Crystal	Symmetry	System	Theory	Remark	Result
RuNb₈	I4/mmm	-	r²SCAN	-	density 8.94 g/cm³; energy above competing phases -3 meV/atom; cohesive energy 6.52 eV/atom; states at Fermi level 0.91 per eV per atom
Ga₂MgY₂	P4/mbm	-	GGA-PBEsol	-	bulk modulus 68 GPa
Zn₅Ag	P6̄2m	wavelength: 1064, thickness: 10	GGA-PBEsol	-	least plasma energy over polarisations 6.06 eV; ratio of the second-greatest to the greatest of the three principal plasma energies 0.75; reflectance at 1064 nm 75 %; plasmonic quality −ε1/ε2 at 1064 nm 0.66; lightness L* 89; redness a* -1
WSeS	Pnma	temperature: 300, bands: hse06, carriers: holes, doping: 19	AMSET without the carriers' screening of phonons (r²SCAN's bands fitted to HSE06's, with spin-orbit coupling)	-	share of polar phonons in the pure crystal's scattering of holes at 300 K 24 %; rate at which polar phonons scatter holes in the pure crystal at 300 K 0.8 per ps; Seebeck coefficient with 10¹⁹ holes per cm³ at 300 K by AMSET 290 μV/K
Ga₃Ho₂Si	Pmm2	-	r²SCAN	-	density 7.96 g/cm³; energy above competing phases -6 meV/atom; states at Fermi level 0.27 per eV per atom
Ru₂NbSc	Fm3̄m	-	phonons alone in r²SCAN, at 300 K	-	mean free path of electrons at 300 K in r2SCAN, with any correction for spin-orbit coupling 57.0 nm; phonon-limited resistivity at 300 K in r2SCAN, with any correction for spin-orbit coupling 8.65 μΩ cm
MgB₉N(0001)	R3̄m	-	r²SCAN	-	surface energy 2.89 J/m2
In₃Ni₂Sc₃	P6̄2m	-	r²SCAN	-	density 6.54 g/cm³; energy above competing phases 20 meV/atom; cohesive energy 4.11 eV/atom; states at Fermi level 0.55 per eV per atom
Na2SnS2	Pnma	-	r²SCAN+rVV10	-	formation energy -0.98 eV/atom
Er₄KGe₄	Pnma	-	r²SCAN	-	volume 23.8 Å³/atom
Ga₈NiSc₂(101)	P4/mmm	no spin	r²SCAN	-	work function 4.09 eV
NbNa₂F₆	P4₂/mnm	-	r²SCAN	-	formation energy -3.21 eV/atom
Al2SbAs	I-42d	(110) surface	r²SCAN	-	ionization potential 5.33 eV
Fe2P-type Ni₂P	-	-	r²SCAN, intrinsic part, bands filled at 300 K	-	spin Hall conductivity in r2SCAN with the spin along its own flow 25 ħ/e S/cm; spin Hall conductivity in r2SCAN 276 ħ/e S/cm
Sn₂O₃	R3̄	-	r²SCAN+rVV10	-	shear modulus 24 GPa; Young's modulus 59 GPa
AlPdSc₂	P4/mmm	-	r²SCAN	-	magnetic moment 0.00 μB/atom
Al₃AgAs₂Te₂	P4̄m2	-	evGW0	-	theoretical band gap 2.01 eV
ordered MgSe₀.₂S₀.₈	I4/mmm	temperature: 300, mass of: Se, mass: 32.1	Boltzmann equation in PET-MAD, on a structure that the potential relaxed and DFT didn't, with Se's mass set to 32.1	-	mean lattice thermal conductivity at 300 K by the Boltzmann equation in a learned potential, with one element's mass changed 8.74 W/(m K); lattice thermal conductivity in its best direction at 300 K by the Boltzmann equation in a learned potential, with one element's mass changed 9.16 W/(m K); lattice thermal conductivity in its worst direction at 300 K by the Boltzmann equation in a learned potential, with one element's mass changed 7.90 W/(m K); ratio of the best direction's lattice thermal conductivity to the worst's at 300 K by the Boltzmann equation in a learned potential, with one element's mass changed 1.16; mean lattice thermal conductivity with one isotope of each element at 300 K by the Boltzmann equation in a learned potential, with one element's mass changed 8.96 W/(m K); mean width of the phonons, as a share of their frequency, at 300 K by the Boltzmann equation in a learned potential, with one element's mass changed 2.22 %
CoTbSi₂	Cmcm	-	r²SCAN	-	phonon-limited resistivity at 300 K along the best direction in r2SCAN, with any correction for spin-orbit coupling 16.30 μΩ cm
HfZnN₂	P3m1	-	r²SCAN	-	electronic permittivity by r2SCAN 7.47
Mo₆NdS₈	R3̄	-	r²SCAN+rVV10	4f moments left out	magnetic moment 0.00 μB/atom
RhNiSr	Imma	-	r²SCAN	-	density 7.76 g/cm³; energy above competing phases 36 meV/atom; cohesive energy 4.10 eV/atom; states at Fermi level 0.62 per eV per atom
SrIn2P2	P63/mmc	-	HSE06	-	formation energy -0.71 eV/atom
As₃Se₂	R3̄m	-	vdW-DF-cx	-	formation energy 0.04 eV/atom